r2SCAN shifted to the HSE06 gap run on Tl4WO5 (space group I4/m) finished: calculated absorption threshold measured from the band-gap energy = 0.28 eV, direct-transition absorption onset at α = 10 × 10⁴ cm⁻¹ = 3.34 eV, direct absorption coefficient at 589 nm = 0.00 per μm, ideal solar conversion efficiency of a 0.5 micron thick PV cell without phonon-assisted absorption = 6.3 %